Computed values

| formula | symmetry | system | method | remark | result |
|---|---|---|---|---|---|
| intermetallic Co₂NiCu (112̄0) surface | P3m1 | 7.4 Å thin film | r2SCAN | doubtful | spin polarisation near the Fermi level -49.92 % |
| In₃Ga₃P₂As₄ | Pm | - | LDA | doubtful: it includes the strain energy of another functional's geometry | energy of mixing from In3PAs2 and Ga3PAs2 in the Pm structure 22.88 meV/atom |
| hafnium chromium nitride Hf₂CrN₃ | Immm | (001) face, 4.6 Å thin film | HSE06 | - | work function 3.51 eV |
| intermetallic V₁₅Al | Pm3̄m | Vac_V⁰ (site 3 of 4), 32-atom supercell | r2SCAN | - | mean outward shift of the defect site's first shell of neighbours -0.149 Å; largest shift of a host atom 0.150 Å |